formula  symmetry  system  experiment  functional  remark  result
Ga  R-3m  (0001) surface, 18.4 Å film  -  DFT (PBEsol)  -  average DOS within approximately ±0.2 eV of the Fermi level 0.414 states/eV per atom
CdI2-type iron(II) bromide  -  sheet, 2 monolayers  -  rev-vdW-DF2  -  WF 5.42 eV
tetragonal hafnium oxide  -  (100)-oriented surface, 5.4-Å-thick slab  -  DFT (PBE)  -  E_surf 1.72 J m⁻²
TiNbH4 (titanium niobium hydride)  R-3m  Mn at the Ti position, 1 out of 4  -  DFT (PBEsol)  -  lattice parameter along the a axis 3.122 Å; cell length c 15.21 Å; average bond length at the dopant site (8 nearest neighbors) 1.792 Å; per-atom volume change ΔV/V_0 -2.850 %
Au  Fm-3m  (111) surface, 9.5 Å film  Au (fcc, Fm-3m): mean surface energy 1.4 J/m² (solid surface tension)  LDA (VWN)  doubtful: it includes the strain energy of another functional's geometry  E_surf 1.20 J m⁻²
Zr2InC MAX phase  P63/mmc  (10-10) surface, 14.4 Å film  -  r2SCAN meta-GGA  doubtful: it includes the strain energy of another functional's geometry  E_surf 2.32 J m⁻²
SnS  Pnma  (010) surface, 6.0 Å film  -  DFT (PBEsol)  -  E_surf 0.49 J m⁻²
Mg2ZnO3  Immm  (001) surface, 13.6 Å film  -  DFT (PBE)  -  IP 4.41 eV